* BaAl2Se2Te2 (Cccm), under uniaxial strain of -1% in the [100] direction: PET-OMAD-S (machine-learned potential) volume 31.3 Å³/atom
* HfSn4Se9Te (P3m1): BEEF-vdW volume 29.8 Å³/atom
* MgCd3Zn3Te7 (R3m): r2SCAN volume 32.1 Å³/atom
* GeSi5C6 (R3): PET-OMAD-S (machine-learned potential) volume 10.6 Å³/atom